At the DFT (r2SCAN) level, orthorhombic Ge3Os2Ta4 (Amm2) shows a density of 15.35 g cm⁻³, an energy of cohesion of 6.88 eV per atom and a N(EF) of 0.58 per eV per atom. At the DFT (r2SCAN) level, tetragonal CoK2MnO4 (I-4) shows a density of 3.63 g cm⁻³, an energy relative to competing phases of 41 meV atom⁻¹, an energy of cohesion of 4.34 eV per atom and a N(EF) of 0.26 per eV per atom. At the DFT (r2SCAN) level, hexagonal GaMnTi (P-62m) shows a density of 6.22 g cm⁻³, an energy of cohesion of 3.98 eV per atom and a N(EF) of 0.607 per eV per atom. According to r2SCAN+rVV10, tetragonal Be4MnNi2Ti (I4/mmm) has a density of 5.31 g cm⁻³, an energy relative to competing phases of 109 meV atom⁻¹, an energy of cohesion of 4.50 eV per atom and a N(EF) of 0.45 per eV per atom. At the DFT (r2SCAN) level, rhombohedral KNbO6SrTi (R3m) shows a density of 4.84 g cm⁻³, an energy relative to competing phases of 16 meV atom⁻¹ and an energy of cohesion of 6.18 eV per atom. At the DFT (PBE) level, Heusler Co2FeSn shows a density of 9.01 g cm⁻³, an energy relative to competing phases of 75 meV atom⁻¹, an energy of cohesion of 4.53 eV per atom and a N(EF) of 0.74 per eV per atom. At the r2SCAN+rVV10 level, RbCuSb2Te4 (Cmcm) shows a density of 5.82 g cm⁻³ and an energy of cohesion of 2.90 eV per atom. At the DFT (r2SCAN) level, rhombohedral BaMnS6 (R-3) shows a density of 3.61 g cm⁻³, an energy relative to competing phases of 36 meV atom⁻¹ and an energy of cohesion of 3.77 eV per atom.